DFT results

1. dried amorphous SiO2, with strained, exposed Si and 1.4 free OH per nm², surface Si atom (bonded to 3 O, and to Cl of the adsorbate; 1.5 Å below the adsorbate-free surface's top heavy atom) beside reacted HfCl4 (split into Cl3Hf (on O) and Cl (on Si)), coverage 0.69 per nm²: r2SCAN+rVV10 (remark: one small patch, and a learned potential made the glass; the surface is metastable, as it has a lower form; other products may be lower) shortest bond length Si-O 1.61 Å, longest bond length Si-O 1.63 Å, bond length Si-Cl (to the adsorbate) 2.03 Å